Na4 P2 S6 (#12) | r2SCAN meta-GGA | nearest neighbours (P–S): 2.03 Å | nearest neighbours (Na–S): 2.85 Å
Al2 Se5 (#12) | r²SCAN+rVV10 | nearest neighbours (Al–Se): 2.34 Å | nearest neighbours (Se–Se): 2.67 Å
spinel Mg2SiO4 | r2SCAN meta-GGA | nearest neighbours (Si–O): 1.66 Å | nearest neighbours (Mg–O): 2.06 Å
Sr4Sn3O10 (I4/mmm) | r2SCAN meta-GGA | nearest neighbours (Sn–O): 2.03 Å | nearest neighbours (Sr–O): 2.41 Å
Ag2 Se4 Si1 Sr1 (#23) | r²SCAN+rVV10 | nearest neighbours (Si–Se): 2.28 Å | nearest neighbours (Ag–Se): 2.60 Å | nearest neighbours (Sr–Se): 3.25 Å
Mo3 S4 Se2 Te2 W1 (#156) | r²SCAN+rVV10 | nearest neighbours (Mo–S): 2.43 Å | nearest neighbours (W–S): 2.43 Å | nearest neighbours (Mo–Se): 2.52 Å | nearest neighbours (Mo–Te): 2.68 Å
ScCl4 (C2/m) | r²SCAN+rVV10 | nearest neighbours (Cl–Cl): 1.99 Å | nearest neighbours (Sc–Cl): 2.48 Å
weberite-type La3TaO7 (Cmcm) | r2SCAN meta-GGA | nearest neighbours (Ta–O): 1.99 Å | nearest neighbours (La–O): 2.33 Å
Ga1 Mo4 Se4 Te4 (#216) | r2SCAN meta-GGA | nearest neighbours (Mo–Se): 2.48 Å | nearest neighbours (Ga–Te): 2.55 Å
Ca1 O10 P2 V2 (#43) | r²SCAN+U | nearest neighbours (P–O): 1.53 Å | nearest neighbours (V–O): 1.63 Å | nearest neighbours (Ca–O): 2.37 Å
Cd1 F6 Pd1 (#148) | r2SCAN meta-GGA | nearest neighbours (Pd–F): 1.92 Å | nearest neighbours (Cd–F): 2.23 Å
Hg1 S1 Sn1 (#156) | r²SCAN+rVV10 | nearest neighbours (Sn–S): 2.60 Å | nearest neighbours (Hg–S): 3.55 Å
Ca2 O8 Ru3 (#12) | r2SCAN meta-GGA | nearest neighbours (Ru–O): 1.96 Å | nearest neighbours (Ca–O): 2.30 Å
Se2 Te1 (#166) | r²SCAN+rVV10 | nearest neighbours (Te–Se): 2.82 Å
Cl3 Gd2 (#12) | r²SCAN+rVV10 | nearest neighbours (Gd–Cl): 2.73 Å
perovskite NdScO3 | r2SCAN meta-GGA | nearest neighbours (Sc–O): 2.09 Å | nearest neighbours (Nd–O): 2.34 Å
Fe2AlGe (Fm-3m) | r2SCAN meta-GGA | nearest neighbours (Fe–Al): 2.48 Å | nearest neighbours (Fe–Ge): 2.48 Å
Mo1 N3 Y1 (#15) | r2SCAN meta-GGA | nearest neighbours (Mo–N): 1.76 Å | nearest neighbours (Y–N): 2.29 Å
BiPtTe (P213) | r²SCAN+rVV10 | nearest neighbours (Pt–Te): 2.74 Å | nearest neighbours (Bi–Pt): 2.79 Å
As1 In1 O4 (#62) | r2SCAN meta-GGA | nearest neighbours (As–O): 1.67 Å | nearest neighbours (In–O): 2.07 Å
Cu2HgSiTe2S2 (C2) | r2SCAN meta-GGA | nearest neighbours (Si–S): 2.17 Å | nearest neighbours (Cu–S): 2.30 Å | nearest neighbours (Si–Te): 2.53 Å | nearest neighbours (Hg–S): 2.65 Å
Li2ZnSiO4 (Pmn21) | r2SCAN meta-GGA | nearest neighbours (Si–O): 1.63 Å | nearest neighbours (Li–O): 1.92 Å | nearest neighbours (Zn–O): 1.97 Å
Bi3 Mn1 O7 (#6) | r²SCAN+U | nearest neighbours (Mn–O): 1.89 Å | nearest neighbours (Bi–O): 2.04 Å
B2 H4 Li2 O8 (#14) | r²SCAN+rVV10 | nearest neighbours (H–O): 0.98 Å | nearest neighbours (B–O): 1.44 Å | nearest neighbours (O–O): 1.48 Å | nearest neighbours (Li–O): 1.96 Å
Ca2 Mo1 O5 (#5) | r2SCAN meta-GGA | nearest neighbours (Mo–O): 1.77 Å | nearest neighbours (Ca–O): 2.27 Å
Ba2GaHP4O14 (P-1) | r2SCAN meta-GGA | nearest neighbours (H–O): 1.21 Å | nearest neighbours (P–O): 1.50 Å | nearest neighbours (Ga–O): 1.95 Å | nearest neighbours (Ba–O): 2.68 Å
N14 P8 Sr1 (#63) | r2SCAN meta-GGA | nearest neighbours (P–N): 1.55 Å | nearest neighbours (Sr–N): 2.69 Å
O7 P2 V1 (#4) | r²SCAN+U | nearest neighbours (P–O): 1.50 Å | nearest neighbours (V–O): 1.88 Å
Mg5 S1 Te4 (#119) | r²SCAN+rVV10 | nearest neighbours (Mg–S): 2.51 Å | nearest neighbours (Mg–Te): 2.77 Å
Zn4B6O12Te (I-43m) | r2SCAN meta-GGA | nearest neighbours (B–O): 1.48 Å | nearest neighbours (Zn–O): 1.96 Å | nearest neighbours (Zn–Te): 2.51 Å
O12 Ru2 Sr6 Ti1 (#12) | r2SCAN meta-GGA | nearest neighbours (Ti–O): 1.93 Å | nearest neighbours (Ru–O): 1.94 Å | nearest neighbours (Sr–O): 2.43 Å
LaVOS2 (C2/m) | r2SCAN meta-GGA | nearest neighbours (V–O): 1.95 Å | nearest neighbours (La–O): 2.39 Å | nearest neighbours (V–S): 2.46 Å